DFT results

Al(C2H5)3* → Al(C2H5)2* + C2H5* on the (111) face of Al3Sc, Al/Sc-terminated, with 5.2 C2H5 nm⁻² preadsorbed, 1.16 nm² cell / optB88-vdW//rev-vdW-DF2 (remark: the same calculation in rev-vdW-DF2 missed its lab check on clean surfaces' barriers; the layer rearranges into a higher form than its reference, and a lower one may exist) / activation barrier relative to the adsorbed reactant 2.06 eV / transition-state energy referenced to the vapour-phase reactant 1.16 eV
an extra Ar atom in amorphous Ru50Ta50, mean over cells, at the highest saddle of the easiest endless path / DFT-r2SCAN (remark: a learned potential made the glass) / closest host-atom distance from Ar 2.39 Å / CN(Ar) 5.3
•N≡Ga2Al center near the Si3N4 interface with polar Al0.25Ga0.75N surfaces, 0.8 Å into the Al0.25Ga0.75N from interface 2, the N face, (000-1), of Al0.25Ga0.75N against Si3N4, total charge 0, reaction: N-H + H′2 → N-H′ + HH′ / DFT-r2SCAN (remark: one path at one site in one model; more than one step, with one saddle converged; not checked against measurements) / activation energy of the forward reaction 1.78 eV / reverse barrier 1.78 eV
interstitial H near the interface of SiO2 on GaN(1-100), 0.1 Å into the amorphous SiO2 from interface 1, bonded to 1 O at charge +1, bonded to 1 Si at charge -1 / DFT-HSE06 (remark: one site in one model; its depth differs with its charge) / net magnetic moment (spin only) in charge state +1 0.00 μ_B / nearest-neighbor distance of the H atom, to O, charge state +1 1.007 Å / net atomic charge on the H atom from IAO population analysis, charge state +1 0.41 e